{"compound": "initially bare GaAs(110), after adsorbing 6.7 HCl per nm²", "system": "1.35 nm² cell", "method": "r²SCAN+rVV10", "remark": "a rebuilt layer, which a real surface needn't reach; from a provisional projection", "mean ICOHP of the intact back bonds to As before the modification (surface Ga bonded to 1 Cl of the added atoms) [eV]": -5.17, "mean ICOHP of the intact back bonds to As after the modification (surface Ga bonded to 1 Cl of the added atoms) [eV]": -5.00}